We ran optB88-vdW//r2SCAN+rVV10 on the reaction O-H* + GaMe3 → O-GaMe2* + CH4 (GaMe3 = trimethylgallium) at a full inhibitor layer of butanethiol (bound by BuSH + OH* → C4H9S* + H2O; 3.3 per nm²) on amorphous HfO2 with 6.7 OH per 100 Å² of surface (surface cell area 1.19 nm²) (remark: not checked against measurements; one patch of a glass that a learned potential made) and found that its ETS − E(separated reactants) is 0.22 eV, its ETS − EIS, with the adsorbed state as initial state (IS) is 1.25 eV, its ΔE‡ shift of the TS level by the inhibitor (inhibited − uninhibited, best site on each) is 0.74 eV, its ΔE_rxn (separated reactants → adsorbed products) is -1.06 eV and its reaction energy including product desorption, relative to the separated reactants is -0.77 eV.

We ran r2SCAN+rVV10 on the reaction HfCl4 → HfCl3* + Cl* at a full inhibitor layer of 1-octanethiol (bound by OctSH → C8H17S* + ½ H2; 5.7 per nm²) on pristine Ru(0001) (surface cell area 1.57 nm²) (remark: not checked against measurements; the top may be a constrained point on the way into the layer) and found that its ETS − E(separated reactants) is 2.79 eV and its ΔE‡ shift of the TS level by the inhibitor (inhibited − uninhibited, best site on each) is 5.61 eV.

When the reaction O-H* + Ru(EtCp)2 → O-Ru(EtCp)* + EtCpH (Ru(EtCp)2 = bis(ethylcyclopentadienyl)ruthenium) at a full inhibitor layer of (dimethylamino)trimethylsilane (bound by SiMe3(NMe2) + H* → SiC3H9* + C2H7N; 2.8 per nm²), less one molecule per cell, on native cobalt oxide, modelled as wurtzite CoO(0001) with 5.7 bridging OH/nm² (surface cell area 1.40 nm²) is calculated with rev-vdW-DF2//r2SCAN+rVV10 (remark: not checked against measurements; this method nearly closes the oxide's gap), the ETS − E(separated reactants) is 1.88 eV, the ETS − EIS, with the adsorbed state as initial state (IS) is 2.71 eV, the ΔE‡ shift of the TS level by the inhibitor (inhibited − uninhibited, best site on each) is 0.84 eV, the ΔE_rxn (separated reactants → adsorbed products) is 1.01 eV and the reaction energy including product desorption, relative to the separated reactants is 1.10 eV.

We ran r2SCAN+rVV10 on the reaction Hf(NMe2)4 → Hf(NMe2)3* + NMe2* (Hf(NMe2)4 = tetrakis(dimethylamido)hafnium) at a full inhibitor layer of phenylphosphonic acid (bound by PhPO3H2 → PC6H6O3* + ½ H2; 2.0 per nm²) on pristine W(110) (surface cell area 1.48 nm²) (remark: not checked against measurements; from a constrained structure, not a true saddle) and found that its ETS − E(separated reactants) is 1.15 eV, its ETS − EIS, with the adsorbed state as initial state (IS) is 2.17 eV and its ΔE‡ shift of the TS level by the inhibitor (inhibited − uninhibited, best site on each) is 4.73 eV.

We ran r2SCAN+rVV10 on the reaction Ru(tmm)(CO)3 → C7H5O3Ru* + H* (by C-H scission; Ru(tmm)(CO)3 = tricarbonyl(trimethylenemethane)ruthenium) at a full inhibitor layer of butylphosphonic acid (bound by BuPO3H2 → PC4H10O3* + ½ H2; 5.4 per nm²), less one molecule per cell, on bare Co(0001) (1.47 nm² cell) (remark: not checked against measurements; an unconfirmed saddle; the inhibitors move aside, over an unknown barrier; the top may be a constrained point on the way into the layer) and found that its ETS − E(separated reactants) is 1.79 eV, its ETS − EIS, with the adsorbed state as initial state (IS) is 2.34 eV and its ΔE‡ shift of the TS level by the inhibitor (inhibited − uninhibited, best site on each) is 4.18 eV.

We ran rev-vdW-DF2//r2SCAN+rVV10 on the reaction MoCl5 → MoCl4* + Cl* at a full inhibitor layer of benzoic acid (bound by PhCOOH + OH* → C7H5O2* + H2O; 4.5 per nm²), less one molecule per cell, on amorphous Al2O3 with 7.2 OH per 100 Å² of surface (surface cell area 1.11 nm²) (remark: not checked against measurements; from a constrained structure, not a true saddle; one patch of a glass that a learned potential made; the slab has a lower form) and found that its ETS − E(separated reactants) is 0.60 eV, its ETS − EIS, with the adsorbed state as initial state (IS) is 1.30 eV and its ΔE‡ shift of the TS level by the inhibitor (inhibited − uninhibited, best site on each) is 2.01 eV.

When the reaction Ru(chd)(CO)3 → C9H7O3Ru* + H* (by C-H scission; Ru(chd)(CO)3 = tricarbonyl(1,3-cyclohexadiene)ruthenium) on disordered RuO2 layer on Ru(0001), with 3.8 OH per nm² (a model of ruthenium's native oxide) (1.57 nm² cell) is calculated with r2SCAN+rVV10 (remark: this method missed its lab check on barriers; one patch of a glass that a learned potential made), the ETS − E(separated reactants) is 0.07 eV.

We ran r2SCAN+rVV10 on the reaction O-H* + Ru(tmm)(CO)3 → O-Ru(CO)3(tmm·H)* (Ru(tmm)(CO)3 = tricarbonyl(trimethylenemethane)ruthenium) at a full inhibitor layer of aniline (bound by aniline + OH* → C6H6N* + H2O; 4.3 per nm²) on amorphous InGaZnO4 with 6.9 OH per nm² (1.16 nm² cell) (remark: not checked against measurements; from a constrained structure, not a true saddle; one patch of a glass that a learned potential made; the slab has a lower form) and found that its ETS − E(separated reactants) is 2.95 eV, its ETS − EIS, with the adsorbed state as initial state (IS) is 3.53 eV and its ΔE‡ shift of the TS level by the inhibitor (inhibited − uninhibited, best site on each) is 2.66 eV.

We ran rev-vdW-DF2//r2SCAN+rVV10 on the reaction O-H* + RuO4 → O-RuO3(OH)* on Si0.5Ge0.5(100) with Si–Ge dimers each carrying OH on the Si and H on the Ge, the OH alternating sides along the row (surface cell area 1.22 nm²) (remark: r2SCAN+rVV10 missed its lab check on barriers; a lower path may exist; one random arrangement of the alloy) and found that its ETS − E(separated reactants) is -0.28 eV.

When the reaction O-H* + Mn(iPr-amd)2 → O-Mn(iPr-amd)* + HiPr-amd (Mn(iPr-amd)2 = bis(N,N'-diisopropylacetamidinato)manganese) at a full inhibitor layer of (dimethylamino)trimethylsilane (bound by SiMe3(NMe2) + H* → SiC3H9* + C2H7N; 2.8 per nm²), less one molecule per cell, on amorphous SiO2 with 4.1 OH per nm² (1.45 nm² cell) is calculated with optB88-vdW//r2SCAN+rVV10 (remark: not checked against measurements; one patch of a glass that a learned potential made; the slab has a lower form), the ETS − E(separated reactants) is -0.67 eV, the ΔE_rxn (separated reactants → adsorbed products) is -1.47 eV and the reaction energy including product desorption, relative to the separated reactants is -0.48 eV.

When the reaction Ru(EtCp)2 → C14H17Ru* + H* (by C-H scission; Ru(EtCp)2 = bis(ethylcyclopentadienyl)ruthenium) at a full inhibitor layer of aniline (bound by aniline → C6H6N* + ½ H2; 3.9 per nm²), less one molecule per cell, on pristine Cu(100) (surface cell area 1.01 nm²) is calculated with r2SCAN+rVV10 (remark: not checked against measurements; the inhibitors move aside, over an unknown barrier), the ETS − E(separated reactants) is 0.67 eV, the ΔE‡ shift of the TS level by the inhibitor (inhibited − uninhibited, best site on each) is 0.80 eV and the ΔE_rxn (separated reactants → adsorbed products) is -0.12 eV.

When the reaction [C2H5O]* + Ru(tmm)(CO)3 → [C2H5O]Ru(tmm)(CO)2* + CO (Ru(tmm)(CO)3 = tricarbonyl(trimethylenemethane)ruthenium) at a full inhibitor layer of ethanol (bound by EtOH → C2H5O* + ½ H2; 5.9 per nm²), less one molecule per cell, on pristine Mo(110) (surface cell area 1.54 nm²) is calculated with r2SCAN+rVV10 (remark: not checked against measurements; a lower path may exist; from a constrained structure, not a true saddle; the reference layer relaxed to a lower form; the top may be a constrained point on the way into the layer), the ETS − E(separated reactants) is 0.51 eV.